Simulation summary

| formula | symmetry | experimental value | functional | shear modulus [GPa] | Young's modulus [GPa] |
|---|---|---|---|---|---|
| TiTcO₄ | I4₁md | - | r2SCAN meta-GGA | 101 | 266 |
| KWO3 | Pm-3m | - | r2SCAN meta-GGA | 137 | 343 |
| Li₅MgMn₂N₃S | Pc | - | r2SCAN meta-GGA | 53 | 129 |
| Sr₂ON₂ | I4₁/amd | - | r2SCAN meta-GGA | 45 | 112 |
| tetragonal perovskite PbVO₃ | - | - | r2SCAN meta-GGA | 45 | 109 |
| ordered inverse spinel Zn₂TiO₄ | - | - | r2SCAN meta-GGA | 66 | 175 |
| Hf₃Ta₂InGaSi | P2₁/m | - | r2SCAN meta-GGA | 89 | 224 |
| IrSi2 | Fm-3m | - | r2SCAN meta-GGA | 28.4 | 81.5 |
| ZrN | P63/mmc | ZrN (fcc, Fm-3m): Young's modulus 510 GPa; ZrN (rock salt, Fm-3m): shear modulus 153 GPa (average shear modulus) | r2SCAN meta-GGA | 174.5 | 427 |
| Zn₂TcO₄ | C222₁ | - | r2SCAN meta-GGA | 59 | 158 |
| AlSi5B23 | Cm | - | r²SCAN+rVV10 | 128 | 307 |
| Cu₂SiO₄ | I4̄2m | - | r²SCAN+U | 50 | 131 |